Task: estimate the DD-RSH-CAM result for interstitial Mo in ZnTe in F-43m.
Answer: emission linewidth at 300 K for hole capture by the 0 charge state 0.26 eV

Task: estimate the r²SCAN+rVV10 result for the (110) surface of GeSe2 in #72 (outermost layer Se, subsurface Se and 2 Ge).
Answer: specific surface energy 0.13 J/m^2

Q: What does r²SCAN with HSE06 band edges give for a substitutional copper dopant (CuSi) in diamond cubic Si (in the growth limit that most favours this defect) (remark: further charges may be stable)?
A: The defect formation energy E^f for a mid-gap Fermi level is 2.49 eV.

Task: estimate the r²SCAN+rVV10 with HSE06 band edges result for substitutional magnesium on the gallium site (MgGa) in AgZnGaTe3 in #8 (in the growth limit that most favours this defect) (remark: further charges may be stable).
Answer: defect formation energy E^f for a mid-gap Fermi level 0.06 eV

Q: What does r2SCAN meta-GGA give for the neutral nitrogen vacancy (VN) in CaTiN2 in #59 (Wyck. 2b, frac. coords. 0.25 0.75 0.52, N-rich environment)?
A: The formation energy E_f is 2.81 eV.

Q: What does HSE06 hybrid DFT give for Si on B's site in CuBSe2 in Pna21?
A: The (+1/-1) transition level above the valence band is 1.41 eV and the (+1/-1) transition level below the conduction band is 1.20 eV.

Q: What does r²SCAN with HSE06 band edges give for substitutional fluorine on the oxygen site (FO) in Ca3WO6 in #148 (18f lattice site located at 0.03, 0.19, 0.4) (remark: further charges may be stable)?
A: The zero-phonon transition energy for hole capture by the q = 0 defect is 3.63 eV, the reorganisation energy λ for hole capture by a centre of charge 0 is 1.05 eV, the average phonon energy for hole capture in charge state 0 is 78 meV, the lower bound on the electron–phonon coupling strength (Huang–Rhys S) for hole capture at defect charge 0 is 13.5, the classical NMP hole-capture barrier (initial charge state 0) is 1.58 eV and the luminescence peak if a centre of charge 0 captures a hole radiatively is 2.58 eV.

Q: What does r²SCAN+rVV10 with HSE06 band edges give for substitutional cerium on the aluminum site (CeAl) in Al2SiTe in #122?
A: The 300 K emission peak width (FWHM) for capture of a CBM electron by the +1 charge state is 0.31 eV.